Calculated properties

| Compound | Symmetry | Theory | Theoretical band gap E_g [eV] |
|---|---|---|---|
| La2TeF4 | R-3m | DD-r2SCANH with spin-orbit coupling | 3.70 |
| BeLiF3 | No. 114 | HSE06 | 9.96 |